DFT results

[ωB97M-V without VV10//ωB97X-D3(BJ)] gaseous SeO2Br2, name: dibromodioxoselenium: net dipole moment = 2.82 D
[ωB97X-D3(BJ)] gaseous NiH2(CO)3 (remark: a species has a lower, rearranged form): net dipole moment = 0.00 D